Calculations on the (10-10) surface of ScAuGe (P63mc) (11.2 Å film) with r²SCAN yield a density of states within about 0.2 eV of the Fermi level of 0.459 states/eV per atom.
With WC, we obtain for LaRh2As2 (P4/nmm) a density of states within about 0.2 eV of the Fermi level of 0.702 states/eV per atom.
Calculations on a (100) slab of Zr₂N (zirconium nitride) (P4₂/mnm) (13.4-Å-thick slab) with LDA yield a density of states within about 0.2 eV of the Fermi level of 0.830 states/eV per atom.
With GGA-PBE, we obtain for Mn₂SiGe (P2₁) a density of states within about 0.2 eV of the Fermi level of 0.661 states/eV per atom, a spin polarisation near the Fermi level of -47.21 % and a largest spin moment on one atom of 1.112 μB.